DFT results

Task: estimate the MACE-MPA-0+D3(BJ) (machine-learned potential) result for P2TaNbO8 (Immm) (remark: doubtful: the cell and its end members may not have kept one structure).
Answer: mixing energy relative to PTaO4 and PNbO4 in the Cmmm structure -7.380 meV/atom